Computed values

Within DFT-r2SCAN, Sr2SiCN4 [C2/m] is found to have an electron effective mass of 0.59 m_0.

AgCrP2S6 [P2/c, no. 13] (+2.4% [001] uniaxial strain, lateral dimensions fixed) was studied in rev-vdW-DF2 (remark: not the ground state), where its electron effective mass equals 1.50 m_0.

Within SCAN+rVV10, Be3Mg3SeTe5 [P3m1, no. 156] is found to have an electron effective mass of 0.42 m_0.

RaSrSTe [Cm, no. 8] was studied in OFR2, where its electron effective mass equals 0.43 m_0.

Within GLLB-SC, Sc2Ga4AlInO12 [C2, no. 5] (+2% [100] uniaxial strain, lateral dimensions fixed) (remark: doubtful: the differences between the cells may be largely numerical noise or rounding) is found to have an electron effective mass of 0.39 m_0.

LaAlTiO5 [C2/c] was studied in DFT-PBEsol (remark: doubtful), where its electron effective mass equals 3.00 m_0.

Within v2-sregTM, Sr2Sc2O5 [P4/mmm, no. 123] is found to have an electron effective mass of 0.76 m_0.

Within GFN1-xTB (tight binding), TiSSe [I212121, no. 24] (uniaxial strain ε = +1% along [010]) (remark: doubtful: it relaxed to a cell whose proportions differ from the given one's by over 8%) is found to have an electron effective mass of 2.92 m_0.

RbNiO6I [P312, no. 149] was studied in PBEsol+U, where its electron effective mass equals 2.87 m_0.

Within TM, C10H18 [P21/c, no. 14] (at a pressure of 0.5 GPa) (remark: doubtful) is found to have an electron effective mass of 1.79 m_0.

Within DFT-HSE06, K3BAs2 [C2/c, no. 15] is found to have an electron effective mass of 0.53 m_0.

Within DFT-r2SCAN, CsSrCaO6I [R3, no. 146] is found to have an electron effective mass of 0.66 m_0.

Measurements on unstrained Kr (solid, Fm-3m) find an electron mass of 0.5 m_e (from Wannier series of methyl iodide impurity, impurity absorption spectra). Kr [Fm-3m, no. 225] (under biaxial strain of +1% in the (111) plane) was studied in SCAN, where its electron effective mass equals 0.53 m_0.

Within DFT-r2SCAN, Li2CuCl3 [I4/mmm] is found to have an electron effective mass of 0.41 m_0.

Within DFT-PBEsol, SnZn2F6 [P-62m] is found to have an electron effective mass of 0.48 m_0.

Zr2PtS6 [P-3m1, no. 164] was studied in DFT (LDA), where its electron effective mass equals 0.56 m_0.

C6H6IP [P21/m, no. 11] was studied in rVV10, where its electron effective mass equals 1.21 m_0.

Within HSEsol, Rb2SeBr6 [Fm-3m, no. 225] (constrained to the Rb2SeCl6 lattice) is found to have an electron effective mass of 0.26 m_0.

Within DFT-PBEsol, Ca5MgTe5S [Cm, no. 8] ((100)-plane biaxial strain: +1.5%, cell clamped out of plane) (remark: doubtful) is found to have an electron effective mass of 0.38 m_0.

Within AM05, CaAl2ZrO6 [P4/mmm, no. 123] is found to have an electron effective mass of 0.59 m_0.

Within HSEsol+SOC, Ba2Si3O8 [P21, no. 4] (under biaxial strain of -0.75% in the (001) plane) is found to have an electron effective mass of 0.45 m_0.

KNbO3 [P4mm] (+1.8% shear strain between [110] and [001]) was studied in DFT-r2SCAN (remark: doubtful: the cells may differ in a second way, such as a distortion that only some of them made, so their differences needn't come from the stated change), where its electron effective mass equals 0.54 m_0.

Within DFT (LDA), Ge4SSe2Te [R3m] (remark: doubtful: it relaxed to a cell whose proportions differ from the given one's by over 8%) is found to have an electron effective mass of 0.11 m_0.

Y5Ga3N8 [C222] was studied in DFT (LDA) (remark: doubtful), where its electron effective mass equals 0.35 m_0.